First-principles data

| formula | symmetry | system | functional | result |
|---|---|---|---|---|
| ZnCl2 | - | sheet, -1% biaxial strain in its plane | r2SCAN+D3(BJ) | elastic strain energy 2.536 meV atom⁻¹; average in-plane stress σ2D (+ tensile, − compressive) -0.683 N/m |
| cubic Hf₄Co₇Ge₆ | Im3̄m | -4.5% equibiaxial strain in (001), other strain components zero | PET-MAD-S 1.6 (machine-learned potential) | elastic strain energy 81.50 meV atom⁻¹; mean in-plane stress (negative in compression) -23.55 GPa |